Relaxed structures from a DFT study of a Si vacancy near the interface of SiO2 on Si(111)

They can include metastable forms and reference structures, such as a clean host or a free molecule. Learned potentials proposed many of the starting structures, and made any amorphous part.

A periodic cell (H6O85Si181, charge -1, net moment 1 μB), relaxed in r2SCAN:
272
Lattice="11.5491 0 0 0 13.3358 0 -0.2515 0.7446 30.4363" pbc="T T T"
Si 9.502 3.599 0.572
Si 7.572 0.183 0.661
Si 11.402 0.268 0.709
Si 11.536 6.87 0.75
Si 9.556 10.243 0.685
Si 1.814 10.251 0.728
Si 5.573 10.314 0.693
Si 3.744 0.371 0.785
Si 1.912 3.432 0.757
Si 5.631 3.576 0.83
Si 3.702 6.894 0.77
Si 7.582 6.819 0.862
Si 7.556 9.137 1.343
Si 7.605 2.442 1.409
Si 1.812 12.499 1.441
Si 11.415 2.491 1.47
Si 1.829 5.686 1.548
Si 9.572 5.772 1.521
Si 3.717 9.126 1.523
Si 11.454 9.111 1.502
Si 5.634 12.501 1.514
Si 9.504 12.457 1.493
Si 5.621 5.788 1.607
Si 3.775 2.478 1.765
Si 7.582 9.119 3.748
Si 7.598 2.446 3.803
Si 1.807 12.477 3.82
Si 11.412 2.476 3.86
Si 1.762 5.724 3.934
Si 5.638 5.785 3.945
Si 9.537 5.762 3.886
Si 3.732 9.112 3.875
Si 11.436 9.116 3.857
Si 5.647 12.468 3.866
Si 9.506 12.464 3.854
Si 3.738 2.466 4.054
Si 1.801 7.984 4.64
Si 5.677 8.027 4.645
Si 9.496 8.01 4.616
Si 3.717 11.35 4.639
Si 7.58 11.323 4.591
Si 11.437 11.353 4.623
Si 1.773 1.341 4.679
Si 5.69 1.339 4.678
Si 9.499 1.354 4.654
Si 3.707 4.7 4.739
Si 7.597 4.655 4.654
Si 11.367 4.628 4.824
Si 7.589 11.292 6.945
Si 1.778 1.344 7.037
Si 5.679 1.335 7.017
Si 9.475 1.346 7.028
Si 7.577 4.642 7.03
Si 1.8 7.986 6.994
Si 5.69 8.008 7.004
Si 9.515 7.998 6.991
Si 3.73 11.343 7
Si 11.437 11.361 6.985
Si 3.665 4.699 7.056
Si 11.265 4.585 7.251
Si 5.608 3.587 7.738
Si 7.586 13.493 7.735
Si 3.733 0.239 7.784
Si 11.402 0.238 7.817
Si 1.756 3.566 7.842
Si 3.747 6.925 7.789
Si 7.604 6.88 7.807
Si 11.428 6.88 7.821
Si 1.796 10.222 7.765
Si 5.667 10.228 7.771
Si 9.527 10.228 7.769
Si 9.254 3.412 8.191
Si 3.786 0.276 10.148
Si 7.651 0.273 10.067
Si 5.777 3.61 10.06
Si 3.821 6.953 10.133
Si 1.838 10.282 10.117
Si 5.744 10.268 10.124
Si 9.575 10.284 10.136
Si 11.442 0.376 10.172
Si 1.858 3.596 10.177
Si -0.059 6.94 10.174
Si 7.752 6.864 10.17
Si 7.899 2.605 10.439
Si 11.349 2.679 10.847
Si 3.85 2.529 10.875
Si 9.685 5.619 10.852
Si 1.905 5.839 10.913
Si 5.753 5.821 10.886
Si 7.677 9.133 10.907
Si 3.79 9.19 10.875
Si 1.827 12.516 10.876
Si 5.735 12.501 10.905
Si 9.548 12.515 10.932
Si -0.063 9.162 10.952
Si 7.854 2.571 12.937
Si -0.002 2.54 13.174
Si 3.899 2.57 13.21
Si 5.752 5.818 13.247
Si 9.664 5.883 13.178
Si 3.811 9.195 13.216
Si 1.873 12.488 13.221
Si 1.931 5.847 13.276
Si -0.055 9.174 13.325
Si 7.689 9.192 13.268
Si 5.762 12.528 13.265
Si 9.544 12.53 13.306
Si 1.954 1.417 13.819
Si 5.882 1.483 13.852
Si 7.754 4.731 13.866
Si 5.742 8.07 13.932
Si 9.641 1.451 14.036
Si -0.004 4.738 14.028
Si 3.816 11.408 14.018
Si 9.564 8.043 14.122
Si 1.915 8.073 14.05
Si -0.08 11.416 14.055
Si 3.832 4.756 14.166
Si 7.637 11.387 14.164
Si 1.99 1.39 16.104
Si 5.836 1.472 16.225
Si 7.755 4.686 16.193
Si 5.734 8.074 16.25
Si 9.656 1.455 16.445
Si 0.038 4.749 16.373
Si 1.931 8.08 16.407
Si -0.134 11.399 16.413
Si 3.789 11.397 16.373
Si 9.52 7.979 16.517
Si 3.829 4.756 16.615
Si 7.593 11.365 16.591
Si 0.117 13.662 17.027
Si 3.906 13.664 16.951
Si 5.869 3.671 17.113
Si 7.492 6.814 17.126
Si 1.81 10.322 17.099
Si 7.673 13.682 17.132
Si 1.866 3.484 17.155
Si 9.665 3.713 17.219
Si 0.006 6.967 17.166
Si 3.897 7.075 17.295
Si 5.6 10.188 17.267
Si 9.531 10.194 17.3
H 3.948 13.78 18.432
O 0.551 0.495 18.625
O 1.575 3.019 18.738
O 6.202 3.875 18.735
O 6.947 6.473 18.678
O 1.668 10.356 18.736
O 7.47 0.567 18.763
O 9.763 3.927 18.87
O 4.173 7.458 18.908
O 5.287 9.871 18.887
O 9.581 9.977 18.955
Si 1.218 1.654 19.536
Si 0.203 6.853 19.491
Si 6.599 5.181 19.621
Si 4.571 8.746 19.842
H 1.245 5.872 19.875
O 10.292 6.298 20.04
O 0.634 8.314 20.12
O 7.986 11.697 20.072
Si 8.046 13.307 20.132
Si 9.555 4.847 20.199
Si 1.644 9.593 20.151
O 2.546 1.081 20.265
Si 8.921 10.411 20.362
O 9.561 13.805 20.352
O 7.961 4.935 20.458
O 3.175 9.221 20.514
O 5.342 5.378 20.645
O 0.15 1.933 20.717
O 5.559 8.493 21.128
O 8.015 9.265 21.054
O 1.145 10.664 21.247
Si 10.664 0.918 21.433
O 10.068 10.768 21.424
O 7.201 13.819 21.378
O 10.162 4.187 21.528
O 4.767 1.397 21.55
Si 3.167 1.457 21.699
O -0.117 12.93 21.949
Si 6.734 9.169 22.04
Si -0.099 11.316 22.024
O 2.709 2.953 22.139
Si 5.2 5.515 22.253
Si 6.041 0.886 22.384
O 10.038 1.801 22.648
O 1.392 6.798 22.591
O 6.32 10.637 22.591
O 6.641 6.098 22.677
O 3.947 6.445 22.738
Si 10.442 3.368 22.876
O 2.654 13.768 22.856
O 5.118 4.105 23.046
H 0.605 7.202 22.961
O 0.43 3.463 23.278
O 5.597 12.99 23.301
O 6.612 2.016 23.373
O 7.108 8.412 23.448
Si 1.998 3.391 23.534
Si 2.568 6.34 23.61
O -0.003 10.853 23.559
Si 6.047 11.567 23.878
Si 7.013 6.9 24.013
Si 5.981 3.279 24.131
O 9.68 4.027 24.127
O 2.487 4.805 24.083
Si 2.271 0.7 24.416
O 8.408 6.337 24.646
O 2.349 2.291 24.666
O 0.75 13.599 24.689
O 7.203 4.071 24.8
O 4.817 11.046 24.784
O 2.295 10.869 24.941
O 7.334 11.73 24.862
H 9.858 13.071 24.878
O 2.378 7.154 25.012
Si 0.712 10.578 24.969
Si 8.625 4.767 25.07
O 5.779 6.629 25.056
O 5.005 2.853 25.347
O 0.572 9.016 25.305
O 3.306 13.236 25.366
Si 3.546 11.647 25.579
Si 11.103 13.055 25.64
Si 1.464 7.929 26.101
O 0.012 11.544 26.061
Si 7.526 11.943 26.461
O 9.06 4.645 26.623
Si 5.712 6.264 26.642
Si 5.063 3.243 26.919
O 8.929 11.266 26.909
O 7.491 13.508 26.854
O 5.777 4.698 27.026
O 0.337 7.114 26.962
O 10.928 13.962 26.954
O 7.018 7.025 27.171
O 2.456 8.58 27.208
O 3.757 11.407 27.168
O 4.342 6.787 27.287
O 6.352 11.197 27.257
O 3.606 3.307 27.591
O 5.888 2.108 27.707
O 8.454 2.396 27.803
O 10.903 3.148 27.806
O 10.624 9.351 27.814
O 1.537 1.765 27.926
Si 9.386 3.699 27.9
Si 7.273 1.331 27.963
Si 5.003 10.804 28.017
Si -0.062 1.655 28.053
O 9.457 7.025 28.083
Si 10.898 7.759 28.086
Si 3.729 8.053 28.063
O 4.862 9.199 28.098
Si 9.302 10.251 28.112
Si 7.961 7.599 28.315
O 8.064 9.212 28.292
Si 2.662 2.627 28.704
O 9.182 4.417 29.342
O 11.052 1.082 29.498
O -0.011 7.57 29.549
O 9.461 11.101 29.472
O 5.056 11.364 29.52
O 7.279 14.054 29.453
O 3.49 1.565 29.619
O 1.952 3.801 29.591
O 3.322 7.624 29.555
O 7.275 7.166 29.694
H 1.576 10.948 29.671
H 5.217 4.343 29.784

A periodic cell (H6O85Si181), relaxed in r2SCAN:
272
Lattice="11.5491 0 0 0 13.3358 0 -0.2515 0.7446 30.4363" pbc="T T T"
Si 9.541 3.653 0.562
Si 7.62 0.245 0.668
Si 11.44 0.326 0.704
Si 0.032 6.937 0.744
Si 3.751 6.954 0.745
Si 1.848 10.323 0.701
Si 9.588 10.317 0.683
Si 5.607 10.384 0.669
Si 3.786 0.432 0.792
Si 1.956 3.489 0.759
Si 5.682 3.635 0.845
Si 7.61 6.889 0.849
Si 7.588 9.213 1.334
Si 7.655 2.501 1.429
Si 1.851 12.563 1.437
Si 11.454 2.546 1.462
Si 1.892 5.753 1.514
Si 9.607 5.842 1.479
Si 3.752 9.194 1.48
Si 11.492 9.183 1.479
Si 9.546 12.534 1.527
Si 5.678 12.565 1.511
Si 5.662 5.851 1.609
Si 3.821 2.539 1.771
Si 7.62 9.217 3.739
Si 7.656 2.522 3.827
Si 11.464 2.544 3.85
Si 9.588 5.85 3.837
Si 3.776 9.206 3.825
Si 11.477 9.198 3.83
Si 1.847 12.547 3.813
Si 1.873 5.816 3.879
Si 5.692 5.862 3.945
Si 5.695 12.548 3.866
Si 9.549 12.58 3.903
Si 3.793 2.528 4.061
Si 7.66 4.743 4.636
Si 1.859 8.074 4.589
Si 5.706 8.117 4.608
Si 9.535 8.093 4.576
Si 3.761 11.429 4.625
Si 7.625 11.418 4.615
Si 11.475 11.428 4.618
Si 1.821 1.407 4.676
Si 5.747 1.411 4.697
Si 11.477 4.743 4.672
Si 9.555 1.487 4.759
Si 3.781 4.757 4.758
Si 1.883 8.105 6.935
Si 9.547 8.09 6.945
Si 1.826 1.404 7.034
Si 5.74 1.407 7.042
Si 7.668 4.778 7.009
Si 11.485 4.783 7.027
Si 5.693 8.131 6.957
Si 3.771 11.436 6.988
Si 7.642 11.43 6.978
Si 11.464 11.434 6.973
Si 3.79 4.743 7.088
Si 9.555 1.587 7.198
Si -0.032 7.021 7.712
Si 7.593 7.011 7.726
Si 1.841 10.312 7.747
Si 3.778 0.31 7.794
Si 7.659 0.306 7.823
Si 11.439 0.307 7.821
Si 1.834 3.629 7.81
Si 5.756 3.638 7.795
Si 3.786 6.988 7.768
Si 5.701 10.334 7.77
Si 9.553 10.299 7.76
Si 9.579 3.918 8.123
Si 1.739 3.541 10.149
Si 5.848 3.558 10.132
Si -0.069 6.904 10.055
Si 3.778 6.89 10.111
Si 7.631 6.896 10.073
Si 1.823 10.214 10.096
Si 5.696 10.229 10.123
Si 9.551 10.226 10.124
Si 7.619 13.542 10.167
Si 11.421 13.534 10.168
Si 3.77 13.578 10.16
Si 9.568 5.589 10.477
Si 7.849 2.402 10.924
Si 11.286 2.402 10.92
Si 3.811 2.492 10.887
Si 1.843 5.776 10.887
Si 5.714 5.773 10.893
Si 3.759 9.114 10.879
Si 7.638 9.114 10.901
Si 11.453 9.099 10.93
Si 1.834 12.429 10.901
Si 5.69 12.434 10.953
Si 9.51 12.412 10.978
Si 9.571 5.657 12.965
Si 7.663 2.382 13.247
Si 11.431 2.416 13.245
Si 3.809 2.492 13.229
Si 1.864 5.763 13.25
Si 3.755 9.1 13.217
Si 1.818 12.382 13.239
Si 5.691 5.745 13.253
Si -0.107 9.065 13.3
Si 7.638 9.104 13.257
Si 5.693 12.421 13.312
Si 9.493 12.428 13.352
Si 1.878 1.311 13.83
Si 7.672 4.628 13.888
Si 5.691 7.989 13.94
Si 5.701 1.336 14.026
Si -0.085 4.65 13.969
Si 9.507 7.87 13.994
Si 1.858 7.977 14.049
Si 3.755 11.297 14.038
Si 11.414 11.301 14.075
Si 9.557 1.317 14.169
Si 3.762 4.683 14.165
Si 7.583 11.288 14.195
Si 1.912 1.3 16.117
Si 7.699 4.619 16.213
Si -0.044 4.677 16.329
Si 5.686 7.998 16.258
Si 5.704 1.368 16.37
Si 9.472 7.869 16.432
Si 1.875 7.991 16.408
Si 3.73 11.298 16.381
Si 11.366 11.31 16.433
Si 9.595 1.355 16.553
Si 3.763 4.692 16.614
Si 7.538 11.285 16.617
Si 3.784 13.541 17.033
Si 1.794 3.416 17.122
Si 5.798 3.607 17.134
Si 7.448 6.744 17.133
Si 1.759 10.229 17.108
Si 0.062 13.571 17.083
Si 9.609 3.64 17.234
Si -0.056 6.883 17.151
Si 7.59 13.6 17.197
Si 3.849 7.005 17.307
Si 5.55 10.107 17.279
Si 9.476 10.09 17.27
H 3.725 13.572 18.512
O 1.484 2.975 18.702
O 6.144 3.854 18.741
O 6.933 6.436 18.698
O 1.647 10.28 18.742
O 0.561 13.745 18.658
O 7.386 0.496 18.821
O 9.735 3.89 18.871
O 4.147 7.39 18.912
O 5.241 9.805 18.895
O 9.525 9.838 18.918
Si 1.194 1.615 19.541
Si 0.145 6.798 19.488
Si 6.564 5.144 19.64
H 1.188 5.814 19.862
Si 4.539 8.677 19.86
O 10.234 6.258 20.043
O 8.012 11.634 20.043
O 0.584 8.258 20.104
Si 9.518 4.797 20.21
Si 1.613 9.522 20.16
Si 8.026 13.24 20.166
O 2.555 1.115 20.252
Si 8.914 10.326 20.337
O 9.529 13.786 20.347
O 7.924 4.864 20.465
O 3.137 9.13 20.525
O 0.128 1.889 20.718
O 5.314 5.353 20.663
O 7.987 9.214 21.047
O 5.534 8.461 21.144
O 1.139 10.606 21.253
Si 10.639 0.876 21.435
O 10.079 10.68 21.377
O 7.201 13.712 21.44
O 4.784 1.385 21.535
O 10.144 4.139 21.528
Si 3.185 1.473 21.687
O -0.151 12.875 21.924
Si 6.714 9.148 22.046
Si -0.116 11.262 22.011
O 2.743 2.972 22.132
Si 5.196 5.5 22.274
Si 6.03 0.853 22.404
O 1.401 6.82 22.586
O 6.316 10.624 22.589
O 10.029 1.761 22.657
O 6.644 6.091 22.665
O 3.948 6.434 22.757
O 2.651 13.78 22.83
Si 10.446 3.326 22.877
H 0.601 7.201 22.956
O 5.13 4.095 23.075
O 0.443 3.411 23.244
O 5.543 12.97 23.317
O 6.607 1.989 23.383
Si 2.009 3.387 23.524
O 7.107 8.404 23.452
Si 2.561 6.343 23.616
O -0.029 10.829 23.554
Si 6.035 11.553 23.881
Si 7.032 6.886 24.002
Si 6.003 3.264 24.148
O 9.714 4.003 24.135
O 2.455 4.809 24.083
Si 2.281 0.701 24.396
O 8.435 6.324 24.616
O 2.376 2.29 24.655
O 0.756 13.608 24.663
O 7.238 4.051 24.797
O 4.818 11.014 24.792
O 7.331 11.756 24.85
O 2.288 10.872 24.922
H 9.862 13.11 24.889
O 2.376 7.156 25.017
Si 0.705 10.583 24.962
Si 8.655 4.761 25.061
O 5.809 6.611 25.051
O 0.571 9.024 25.313
O 3.314 13.229 25.34
O 5.042 2.856 25.38
Si 3.543 11.641 25.566
Si 11.118 13.079 25.634
O 0.015 11.563 26.049
Si 1.473 7.944 26.104
Si 7.533 11.979 26.447
O 9.093 4.678 26.617
Si 5.752 6.286 26.643
Si 5.103 3.273 26.943
O 8.938 11.31 26.902
O 7.497 13.542 26.853
O 5.827 4.724 27.044
O 0.345 7.144 26.978
O 10.975 13.99 26.951
O 7.05 7.075 27.156
O 2.479 8.599 27.196
O 6.358 11.231 27.237
O 3.752 11.423 27.16
O 4.379 6.818 27.274
O 3.642 3.357 27.604
O 5.919 2.146 27.752
O 8.492 2.422 27.778
O 10.938 3.18 27.805
O 10.637 9.401 27.823
O 1.573 1.804 27.939
Si 9.419 3.727 27.89
Si 7.309 1.364 27.967
Si -0.027 1.687 28.05
Si 3.761 8.084 28.043
Si 5.013 10.844 28.002
O 9.472 7.076 28.119
Si 10.914 7.809 28.094
O 4.883 9.239 28.098
Si 9.318 10.308 28.114
Si 7.973 7.656 28.313
O 8.081 9.269 28.302
Si 2.695 2.673 28.709
O 9.207 4.441 29.336
O 7.349 0.764 29.465
O 11.077 1.116 29.496
O 0.031 7.633 29.549
O 3.366 7.652 29.538
O 9.477 11.173 29.47
O 5.083 11.427 29.499
O 3.529 1.62 29.629
O 1.985 3.847 29.599
H 1.598 11.04 29.644
O 7.26 7.233 29.685
H 5.279 4.393 29.798

A periodic cell (H6O85Si181), relaxed in r2SCAN:
272
Lattice="11.5491 0 0 0 13.3358 0 -0.2515 0.7446 30.4363" pbc="T T T"
Si 7.57 0.18 0.65
Si 9.499 3.597 0.563
Si 11.401 0.265 0.702
Si 1.911 3.43 0.747
Si 11.535 6.871 0.744
Si 1.816 10.249 0.727
Si 9.558 10.24 0.679
Si 5.575 10.312 0.688
Si 3.743 0.369 0.778
Si 5.626 3.575 0.817
Si 3.698 6.894 0.762
Si 7.581 6.817 0.854
Si 7.558 9.135 1.335
Si 7.599 2.44 1.39
Si 1.812 12.498 1.436
Si 11.413 2.489 1.459
Si 1.827 5.684 1.538
Si 9.571 5.771 1.51
Si 3.72 9.124 1.519
Si 11.456 9.111 1.5
Si 5.632 12.499 1.506
Si 9.502 12.454 1.481
Si 5.617 5.787 1.592
Si 3.773 2.477 1.756
Si 7.585 9.117 3.74
Si 7.59 2.442 3.78
Si 11.412 2.472 3.846
Si 1.808 12.475 3.815
Si 9.504 12.458 3.839
Si 1.763 5.726 3.922
Si 5.632 5.785 3.929
Si 9.535 5.762 3.872
Si 3.739 9.11 3.871
Si 11.439 9.119 3.855
Si 5.646 12.466 3.857
Si 3.735 2.465 4.045
Si 9.493 1.351 4.623
Si 7.592 4.651 4.622
Si 1.806 7.985 4.633
Si 5.685 8.023 4.639
Si 9.5 8.009 4.608
Si 3.719 11.347 4.634
Si 7.579 11.321 4.582
Si 11.436 11.358 4.621
Si 1.772 1.34 4.67
Si 5.686 1.337 4.666
Si 3.705 4.699 4.729
Si 11.367 4.628 4.798
Si 7.59 11.288 6.937
Si 1.777 1.344 7.029
Si 5.672 1.331 7.005
Si 9.462 1.331 6.99
Si 7.561 4.64 6.992
Si 3.663 4.704 7.046
Si 1.809 7.99 6.987
Si 5.702 8.001 7
Si 9.525 7.999 6.983
Si 3.733 11.337 6.995
Si 11.436 11.368 6.985
Si 11.269 4.585 7.22
Si 5.603 3.582 7.728
Si 7.577 13.49 7.726
Si 3.729 0.234 7.777
Si 11.391 0.257 7.809
Si 1.755 3.568 7.828
Si 3.756 6.928 7.784
Si 7.623 6.864 7.795
Si 11.44 6.875 7.805
Si 1.795 10.228 7.762
Si 5.673 10.221 7.767
Si 9.528 10.229 7.766
Si 9.246 3.406 8.107
Si 3.776 0.261 10.14
Si 7.625 0.259 10.059
Si 5.748 3.613 10.051
Si 3.855 6.985 10.126
Si 5.767 10.232 10.119
Si 1.822 10.318 10.112
Si 9.585 10.285 10.13
Si 11.369 0.468 10.162
Si 1.872 3.631 10.164
Si 7.803 6.772 10.156
Si 0.007 6.94 10.156
Si 7.85 2.581 10.458
Si 3.842 2.508 10.884
Si 11.346 2.822 10.916
Si 9.818 5.579 10.919
Si 5.771 5.816 10.896
Si 1.965 5.858 10.925
Si 7.72 9.082 10.91
Si 3.789 9.22 10.88
Si 5.731 12.472 10.909
Si 9.53 12.528 10.94
Si 1.784 12.574 10.879
Si -0.058 9.167 10.96
Si 7.837 2.563 12.95
Si -0.017 2.566 13.23
Si 3.895 2.573 13.216
Si 9.687 5.86 13.236
Si 3.814 9.203 13.22
Si 1.86 12.496 13.22
Si 5.76 5.821 13.256
Si 1.949 5.853 13.289
Si -0.047 9.175 13.33
Si 7.696 9.182 13.268
Si 5.758 12.521 13.266
Si 9.539 12.532 13.313
Si 1.951 1.422 13.82
Si 5.873 1.475 13.863
Si 7.754 4.723 13.88
Si 5.745 8.073 13.938
Si 3.808 11.415 14.021
Si 9.626 1.451 14.055
Si 0.028 4.751 14.091
Si 9.573 8.048 14.131
Si 1.924 8.079 14.062
Si -0.085 11.418 14.063
Si 3.845 4.757 14.182
Si 7.636 11.383 14.167
Si 1.977 1.401 16.105
Si 5.831 1.473 16.234
Si 7.76 4.685 16.205
Si 5.736 8.078 16.256
Si 0.051 4.762 16.426
Si 1.935 8.084 16.416
Si 3.783 11.404 16.377
Si 11.411 11.4 16.42
Si 9.65 1.459 16.463
Si 9.525 7.975 16.525
Si 3.838 4.758 16.631
Si 7.591 11.363 16.594
Si 3.895 13.672 16.948
Si 0.113 13.663 17.034
Si 5.875 3.671 17.127
Si 7.493 6.814 17.133
Si 1.808 10.327 17.105
Si 7.667 13.68 17.14
Si 1.877 3.485 17.179
Si 9.669 3.719 17.238
Si 0.012 6.984 17.193
Si 3.901 7.079 17.305
Si 5.596 10.193 17.271
Si 9.528 10.193 17.305
H 3.922 0.465 18.428
O 0.559 0.493 18.623
O 6.218 3.874 18.743
O 6.951 6.47 18.681
O 1.664 10.356 18.738
O 7.458 0.561 18.766
O 1.598 3.007 18.753
O 9.758 3.936 18.883
O 4.175 7.465 18.911
O 5.282 9.877 18.885
O 9.577 9.964 18.952
Si 0.203 6.87 19.519
Si 1.225 1.643 19.551
Si 6.603 5.182 19.635
Si 4.571 8.754 19.85
H 1.244 5.885 19.893
O 10.286 6.312 20.043
O 0.631 8.331 20.142
O 7.991 11.692 20.06
Si 8.044 13.302 20.136
Si 9.558 4.858 20.215
Si 1.644 9.608 20.163
O 2.545 1.058 20.277
O 9.557 13.808 20.342
Si 8.923 10.407 20.365
O 7.964 4.943 20.473
O 3.176 9.231 20.517
O 5.339 5.379 20.644
O 0.145 1.932 20.714
O 5.562 8.497 21.127
O 8.016 9.265 21.057
O 1.151 10.692 21.246
Si 10.652 0.923 21.434
O 10.075 10.766 21.416
O 7.199 13.808 21.382
O 10.182 4.201 21.533
O 4.767 1.389 21.552
Si 3.169 1.443 21.71
Si 6.734 9.174 22.045
Si -0.1 11.324 22.029
O -0.133 12.938 21.958
O 2.704 2.939 22.141
Si 5.192 5.516 22.255
Si 6.043 0.884 22.389
O 10.018 1.812 22.638
O 1.375 6.789 22.595
O 6.317 10.643 22.586
O 6.631 6.107 22.676
O 3.934 6.443 22.73
Si 10.441 3.371 22.881
O 2.658 13.755 22.866
O 5.114 4.105 23.043
H 0.595 7.201 22.972
O 0.428 3.44 23.291
O 5.6 12.993 23.314
O 6.618 2.022 23.366
Si 1.998 3.38 23.539
O 7.103 8.418 23.452
Si 2.559 6.333 23.608
O -0.002 10.85 23.558
Si 6.045 11.566 23.881
Si 7.007 6.904 24.015
Si 5.982 3.281 24.127
O 9.677 4.035 24.125
O 2.484 4.798 24.078
Si 2.273 0.693 24.426
O 8.403 6.343 24.646
O 2.357 2.284 24.672
O 0.749 13.596 24.693
O 7.199 4.078 24.796
O 4.816 11.042 24.784
O 2.293 10.861 24.944
O 7.336 11.721 24.861
H 9.856 13.066 24.873
O 2.375 7.148 25.009
Si 0.71 10.573 24.97
Si 8.621 4.773 25.068
O 5.772 6.631 25.056
O 5.008 2.849 25.343
O 0.568 9.009 25.302
O 3.305 13.229 25.378
Si 3.544 11.639 25.581
Si 11.1 13.049 25.639
Si 1.463 7.925 26.097
O 0.009 11.539 26.061
Si 7.525 11.938 26.458
O 9.055 4.645 26.621
Si 5.709 6.262 26.641
O 7.486 13.504 26.848
Si 5.062 3.24 26.913
O 8.93 11.266 26.909
O 5.775 4.695 27.024
O 0.34 7.11 26.963
O 10.92 13.957 26.953
O 7.015 7.024 27.168
O 2.456 8.58 27.201
O 3.756 11.396 27.17
O 4.34 6.782 27.291
O 6.354 11.189 27.256
O 3.605 3.304 27.585
O 5.886 2.107 27.706
O 8.454 2.392 27.801
O 10.901 3.146 27.803
O 10.625 9.347 27.809
O 1.534 1.76 27.922
Si 9.384 3.696 27.893
Si 7.271 1.327 27.954
Si -0.066 1.652 28.046
Si 5.005 10.798 28.015
O 9.457 7.022 28.082
Si 10.897 7.756 28.08
Si 3.726 8.052 28.059
O 4.862 9.193 28.107
Si 9.304 10.248 28.107
Si 7.961 7.597 28.309
O 8.066 9.21 28.294
Si 2.66 2.623 28.695
O 9.181 4.415 29.337
O 7.278 14.047 29.446
O 11.051 1.08 29.495
O -0.014 7.572 29.548
O 9.468 11.095 29.47
O 5.061 11.362 29.519
O 3.486 1.564 29.616
O 1.951 3.798 29.585
O 3.31 7.624 29.552
O 7.275 7.162 29.69
H 1.579 10.946 29.671
H 5.205 4.344 29.772
